the aqueous reaction of the OH⁻ ion with Ti(OH)<sub>3</sub>–OSi(OH)<sub>3</sub> (a molecular model of titanium silicate) to cleave the Ti–O linkage (hydrolysis reaction, 3 additional explicit waters, etchant concentration 1 mol/L) was studied in LC-ωPBE-D3(BJ)/SMD//B3LYP-D4 (remark: this method missed its lab check; the vibrations don't confirm a saddle; includes the metal's uptake of water; the metal may hold too few waters; forms with a further bridge, which can be much lower, were left out), where its Gibbs energy of the transition state relative to the separated reactants (Ti-O breaks, 25 °C) equals -16.3 kJ/mol.
Within ωB97M-V/SMD//B3LYP-D4, H<sub>2</sub>O<sub>2</sub>/HF oxidation of the Ge-H bond in the germanium cluster model Ge(GeH<sub>3</sub>)<sub>3</sub>-H, in water (one-step oxidation mechanism, with 3 additional explicit waters, etchant as a preformed complex at 1 M) (remark: this method missed its lab check; probably too high, as this functional overestimates saddles with a long O-O bond) is found to have a Gibbs energy of the transition state relative to the separated reactants (Ge-O forms, H-O forms, Ge-H breaks, O-O breaks and H transfer, 25 °C) of 139.7 kJ/mol.
Within ωB97M-V/C-PCM//B3LYP-D4, the aqueous cleavage of the Hf-O bond of Hf(OH)3-OAl(OH)2(H2O) (a cluster model of doped or mixed HfO2) by water (microsolvated by 3 additional waters, hydrolysis in pure water) (remark: this method missed its lab check; includes the metal's uptake of water; the metal may hold too few waters; forms with a further bridge, which can be much lower, were left out) is found to have a Gibbs energy of the transition state relative to the separated reactants (Hf-O breaks, 25 °C) of -48.5 kJ/mol.
Within r2SCAN-D4/SMD//B3LYP-D4, the aqueous cleavage of the Si-Si bond of SiH(SiH3)2-SiH3 (a cluster model of silicon) by water (1 further explicit water, in pure water, direct path with no adduct) (remark: this method missed its lab check; a structure keeps a stray imaginary mode) is found to have a Gibbs energy of the transition state relative to the separated reactants (Si-O forms, Si-Si breaks and H transfer, 25 °C) of 159.2 kJ/mol.
the aqueous oxidation of the Si-H bond of Si-H at a corner of a ten-atom cage cut from silicon and capped with H, as on a (111) face (a cluster model of silicon) by H2O2 with HCl (one-step oxidation mechanism, with 3 additional explicit waters, etchant as a preformed complex at 1 M) was studied in ωB97M-V/SMD//B3LYP-D4 (remark: this method missed its lab check; probably too high, as this functional overestimates saddles with a long O-O bond), where its Gibbs energy of the transition state relative to the separated reactants (Si-O forms, H-O forms, Si-H breaks, O-O breaks and 2 H transfers, 25 °C) equals 139.8 kJ/mol.
the aqueous cleavage of the Ge-Se bond of GeH2(OH)-SeGeH3 (a cluster model of GeSe) by HBr (3 further explicit waters, etchant at 1 mol/L, its parts already together, direct path with no adduct) was studied in ωB97M-V/SMD//B3LYP-D4 (remark: this method missed its lab check; the vibrations don't confirm a saddle), where its Gibbs energy of the transition state relative to the separated reactants (Ge-Br forms and Ge-Se breaks, 25 °C) equals 67.2 kJ/mol.
the Ge-Ge bond oxidation of GeH(GeH<sub>3</sub>)(SiH<sub>3</sub>)-GeH<sub>3</sub> (SiGe cluster model) by peracetic acid in aqueous solution (single-step oxidation in 1 M etchant, 3 extra water molecules treated explicitly) was studied in LC-ωPBE-D3(BJ)/SMD//B3LYP-D4 (remark: this method missed its lab check), where its Gibbs energy of the transition state relative to the separated reactants (2 Ge-O bonds form, Ge-Ge breaks, O-O breaks and H transfer, 25 °C) equals 176.5 kJ/mol.